4H-SiC, (Cl_C–Si_C) defect complex, 4H polytype, charge +1, Cs symmetry; RPBE at r2SCAN's lattice (remark: the structure may be metastable in r2SCAN); mean distance from Si to 4 Si neighbours (for the defect's Si) 2.147 Å